1. NiTaSi (F4̄3m), point defect V_Si⁰, periodic cell with 24 atoms: GGA-PBE D(E) averaged from about 0.4 eV below to about 0.4 eV above E_F 0.457 states/eV per atom
2. (112̄0)-oriented Al₄PAs₂Sb surface (R3m), 4.1 Å thick layer: GGA-PBEsol γ_surf 0.61 J m-2